Simulation summary

At the rev-vdW-DF2 level, the band of the symmetric Si-H stretch of SiH2 bonded to Cl and Si (one mode per cell) at the reacting site after the step SiH2Cl2(g) → SiH2Cl* + Cl* (at the two atoms of one dimer (bare Si and bare Si)) on Si(001)-2×1 with all other surface sites capped by H (computational cell 2.4 nm² in area) (remark: not checked against measurements; the product may have lower forms) shows an IR intensity per cell from the dynamic dipole normal to the surface of 4.2 km/mol.